DFT results

Task: estimate the rev-vdW-DF2 result for cyclo[CH2CH2CH2CH2CHCH](ads) on Al3Ti(110), Al-terminated.
Answer: largest C-C bond length inside the adsorbate 1.53 Å

Q: What does HSE give for Ti_Mo point defect in suspended monolayer 2H-MoSe2 (remark: such values missed their lab check)?
A: The (-/2-) double acceptor level above the valence band is 1.61 eV, the (-/2-) double acceptor level below the conduction band is 0.36 eV and the (-1/-2) charge transition level relative to the vacuum level is -4.11 eV.